Computed values

With rev-vdW-DF2//r²SCAN+rVV10, we obtain for a freestanding MoS2 monolayer with adsorbed MoCl5 (adsorbed as the whole molecule, 0.72 per square nanometre) (remark: not checked against measurements) an adsorption energy (negative if bound) of -0.48 eV.

With r²SCAN+rVV10//rev-vdW-DF2, we obtain for SiCl3CH3 adsorbed on Ir(111) (remark: the same calculation in rev-vdW-DF2 missed its lab check) an adsorption energy (negative if bound) of -0.70 eV and a formation energy (against CH4(g), SiH4(g), HCl(g) and H2(g)) of -3.19 eV.

With HSE06-D3//r²SCAN+rVV10, we obtain for O2 adsorbed on hydroxylated bixbyite Y2O3(111) with 3.1 × 10¹⁴ bridging OH per cm² (adsorbed as the whole molecule, 0.52 per square nanometre) (remark: not checked against measurements; the gap nearly closes, so it's sensitive to the cell and method) an adsorption energy (negative if bound) of -0.12 eV.

With rev-vdW-DF2, we obtain for Si(nPr)(OMe)3 adsorbed on bare TiN(100) (adsorbed as the whole molecule, 0.56 per square nanometre) (remark: the same calculation in r2SCAN+rVV10 missed its lab check) an adsorption energy (negative if bound) of -1.92 eV.

Calculations on MeSH adsorbed on bare α-MoO3(010) (adsorbed as the whole molecule, 0.77 per square nanometre) with RPBE-D3//r²SCAN+rVV10 (remark: not checked against measurements; the gap nearly closes, so it's sensitive to the cell and method) yield an adsorption energy (negative if bound) of -0.30 eV.

Calculations on SiHCl3 adsorbed on fluorinated monoclinic ZrO2(-111), with 18.0 F per nm² (coverage 0.75 per nm², intact) with r²SCAN+rVV10 (remark: not checked against measurements; the surface is metastable, as it has a lower form) yield an adsorption energy (negative if bound) of -0.46 eV.

Calculations on Hf(OEt)4 adsorbed on Mo(110), with half a layer of O in threefold hollows (2×1) (coverage 0.55 per nm², intact) with vdW-DF2 (remark: not checked against measurements; counts from the monomer, though the vapour can be largely dimers) yield an adsorption energy (negative if bound) of -2.35 eV.

With rev-vdW-DF2//r²SCAN+rVV10, we obtain for WF6 on amorphous HfO2 with fluorine at 6.7 per nm² (adsorbed as the whole molecule, 0.84 per square nanometre) (remark: not checked against measurements; one small patch, and a learned potential made the glass; the surface is metastable, as it has a lower form; a bond of the surface opens) an adsorption energy (negative if bound) of -1.00 eV.

With r²SCAN+rVV10, we obtain for Si(nPr)Cl3 adsorbed on β-Si3N4(0001) with 6.0 NH2 and 6.0 NH per nm² (coverage 0.67 per nm², intact) (remark: not checked against measurements) an adsorption energy (negative if bound) of -0.55 eV.

With HSE06-D3//r²SCAN+rVV10, we obtain for H2S adsorbed on α-cristobalite SiO2(101) with 4.9 Si-H per nm² (adsorbed as the whole molecule, 0.61 per square nanometre) (remark: not checked against measurements) an adsorption energy (negative if bound) of -0.26 eV.

Calculations on C2H4 on clean amorphous InGaZnO4 (adsorbed as the whole molecule, 0.86 per square nanometre) with rev-vdW-DF2//r²SCAN+rVV10 (remark: not checked against measurements; one small patch, and a learned potential made the glass; a bond of the surface opens) yield an adsorption energy (negative if bound) of -1.18 eV.

With HSE06-D3//r²SCAN+rVV10, we obtain for SF6 adsorbed on the clean α-Al2O3(0001) surface (adsorbed as the whole molecule, 0.73 per square nanometre) (remark: not checked against measurements) an adsorption energy (negative if bound) of -0.42 eV.